r²SCAN+rVV10 predicts that the band of the Si-O stretch of OH bonded to Si (mixed with the bend of OH bonded to Si; motion of the slab's own bonds; the lower in wavenumber of 2 such; one mode per cell) at the reacting site before the step O-H* + (O)2MoCl3* → (O)3MoCl2* + HCl (earlier: MoCl5 binds at O-H and loses Cl as HCl, then the grafted group loses Cl as HCl to another O-H) on a-SiO2 with 4.1 surface OH sites per nm² (computational cell 1.5 nm² in area) (remark: one small patch, and a learned potential made the glass; noisy force constants) has a bond-parallel Cartesian force constant k_∥ between the two bonded atoms of 26.2 eV/Å² and a relative contribution of the named vibration to the band of 45 %.